Compound	Symmetry	System	measured	Functional	Remark	Result
Ga2S2Te	I41md, #109	-2.4% equibiaxial strain in (001)	-	GGA-PBEsol	-	V/N 24.5 Å³/atom
monoclinic In2Ge2O7	-	-1% axial strain in the [010] direction	unstrained In2Ge2O7 (C2/m): band gap 4.43 eV	rev-vdW-DF2	-	computed minimum direct band gap 1.985 eV
SnSi3	P-4m2, #115	-	-	vdW-DF-cx	-	C33 115.9 GPa; C44 52.15 GPa; ν_H 0.242; empirical Vickers hardness estimate 6.677 GPa; polycrystalline P-wave velocity 6.069 km s⁻¹; transverse sound velocity v_t of the polycrystalline aggregate 3.542 km s⁻¹
Pb2SnZr3O9	P-3m1, #164	-	-	HSEsol	-	computed minimum direct band gap 3.176 eV
Ge2Sb2Se2Te3	Cm	+2.4% biaxial strain in the (001) plane, other dimensions held	-	GGA-PBEsol	-	total energy per atom referenced to zero strain 10.10 meV per atom; average in-plane stress (tensile positive) 2.307 GPa
CdSnO2	I4mm, #107	-	-	LDA	-	V/N 17.1 Å³/atom
K3NaS2O8	P-3m1	at 5 GPa	K3NaS2O8 (aphthitalite, P-3m1) at ambient pressure: refractive index 1.487 (at 589 nm, in the basal plane); K3NaS2O8 (glaserite, P-3m1) at ambient pressure: size of the birefringence 0.006	GGA-PBEsol	-	lowest q = 0 optical phonon frequency ν_opt (minus sign if imaginary) 61.82 cm^-1; mean high-frequency relative permittivity 2.493; static refractive index n(0) averaged over directions 1.579; birefringence Δn (n_e − n_o) 0.021
layered perovskite Sr2Nb2O7	Cmc21, #36	-	band gap 4.0 eV (layered perovskite)	SCAN	-	computed E_gap 3.10 eV
Pb2STe	Pmm2	+1.5% biaxial strain in the (100) plane	-	GGA-PBEsol	doubtful: the gap is so narrow that the bands may be inverted	harmonic average of the effective mass of holes over crystal directions 0.113 m_0
In4TeSe2S	P3m1, #156	-	-	PBE0@PBE	-	computed E_gap 1.21 eV
InGe2TaO6	Fm-3m	-	-	MACE-MPA-0 (machine-learned potential)	-	ΔE_f -1.59 eV per atom
Ba2ZnBi2	Ibam, #72	-	-	HSE06@PBE	-	computed E_gap 0.50 eV
MgSnO2	R3m, #160	-	-	GGA-PBE	-	V/N 15.2 Å³/atom
FeTeSe	Pmn21, #31	-	-	GGA-PBEsol	doubtful: the gap is so narrow that the bands may be inverted	electron effective mass 1.23 m_0
LaYCuS4	I4mm, #107	at 10 gigapascals	-	LDA	-	computed E_gap 0.00 eV
TaNbO4	P21/c, #14	+1.2% equibiaxial strain in (100)	-	SevenNet-l3i5 (machine-learned potential)	-	total energy per atom referenced to zero strain 3.405 meV per atom; average in-plane stress (tensile positive) 3.764 GPa